| Crystal | Space group | Case | Functional | Remark | Energy of substitution [eV] |
|---|---|---|---|---|---|
| Ni6LaSi4 | No. 187 | Bi_Si center (9-fold site), 1 out of 12 | r²SCAN | - | 2.66 |
| RuRhPt2Al4 | P4mm | Mn substituting for Ru, 1 in 4 | HSE06 | doubtful: it includes the strain energy of another functional's geometry | 2.20 |
| In3GaAl2As6 | Cm | Ge substituting for In (site 2 of 3), 1 in 9 | r²SCAN | - | 1.53 |
| Ga4InAu3Ca2 | No. 115 | Al_In center, 1 out of 4 | r²SCAN | - | -0.20 |
| BaAuSn3 | I4mm | Pd substituting for Au, 1 in 5 | PBEsol | doubtful | -0.74 |
| Al2Nb2Hf | No. 127 | Ge_Al center, 1 out of 12 | r²SCAN | - | -0.93 |
| Heusler Co2MnSi | - | Na_Si center, 1 out of 8 | HSE06 | - | 6.27 |
| HfCoGe2 | P4/nmm | Ti substituting for Hf, 1 in 8 | r2SCAN+SOC | - | 0.40 |